Crystal & Symmetry & Case & Functional & Remark & Result \\
\hline
monoclinic HfO₂ & P2₁/c & V_O-Hᵢ complex, on the O site with 3 Hf neighbours at a mean 2.08 Å, net spin 0 μB at charge +1 and 1 μB at charge 0 & HISS & one charge is never the lowest (negative U); such values missed their lab check & relaxation energy (charge +1, from the geometry of charge 0) 1.03 eV; Huang Rhys factor (charge +1, from the geometry of charge 0) 26; effective phonon energy (charge +1, along the +1/0 configuration coordinate) 33 meV; effective phonon energy (charge 0, along the +1/0 configuration coordinate) 31 meV \\
amorphous Ga-Zn oxide (Ga:Zn = 1:5) & - & O atom (neighbours Zn at 1.88 Å (which has 3 O), Zn at 1.96 Å (4 O), Zn at 2.00 Å (4 O), Zn at 2.08 Å (4 O)), defect-free, quenched sample 4, 1 eV broadening, energy scale calibrated to ZnO's measured peak & r²SCAN with a full core hole & such values missed their lab check; a learned potential made the glass & onset of the O K-edge absorption (where the cross-section reaches 0.25 Mb) 532.02 eV; centroid of the O K-edge absorption (over 528 to 548 eV) 538.67 eV; peak energy of the O K-edge absorption (1st of 4 peaks) 534.8 eV; peak energy of the O K-edge absorption (2nd of 4 peaks) 537.4 eV; peak energy of the O K-edge absorption (3rd of 4 peaks) 541.6 eV; peak energy of the O K-edge absorption (4th of 4 peaks) 545.4 eV \\
reaction Mo((CH₃)₃CN)2(N(CH₃)₂)2* → Mo(CH₃C(CH₂)(CH₃)N)((CH₃)₃CN)(N(CH₃)₂)2* + H* on Mo(110) precovered with 24.0 B per nm² & - & 1.75 nm² cell & rev-vdW-DF2 & the barrier may be far too high, as the path may not begin at the reactant's lowest pose; the search may have missed a lower arrangement of the layer & magnitude of the transition state's imaginary frequency (rigid slab) 508 cm-1; net Bader charge on the adsorbate in the transition state -2.31 e; zero-point correction to the forward barrier -0.08 eV \\
Co(0001) (clean surface) & - & ordered monolayer of the carboxylic acid C19H38O2 (R-COOH → RCOO* + ½ H2, R = octadecyl), 5.44 molecules per nm², 2 per cell & optB88-vdW on rev-vdW-DF2 geometries & not checked against measurements & reaction energy per molecule (from the uncoated surface and the gas, negative if favourable) -3.22 eV \\